Simulation summary

MoF6 adsorbed on bare Co(0001), coverage 1.19 per nm², intact / rev-vdW-DF2 (remark: at best metastable, as a reacted form is lower in r2SCAN+rVV10) / shortest bond from adsorbate F to surface Co 2.06 Å